DFT results

rhombohedral In$_{2}$N$_{5}$Sc$_{2}$Y (R3m, no. 160); DFT (PBEsol); computed direct band gap 1.093 eV
In2GaAlSb4 (P3m1); PET-MAD-S 1.6 (machine-learned potential); elastic tensor component C$_{44}$ 19.38 GPa
trigonal GeO$_{8}$SnTi$_{2}$ (P3, no. 143), at p = 6 GPa; GLLB-SC; CBM effective mass 1.53 m_0
orthorhombic ordered In$_{0.625}$Al$_{0.375}$N (Cmm2, no. 35), with the lattice vectors of In$_{5}$Ga$_{3}$N$_{8}$; DFT (PBEsol); ⟨d$_{NN}$⟩ 2.036 Å; average nearest-neighbor distance at the 4-coordinate Al site 1.950 Å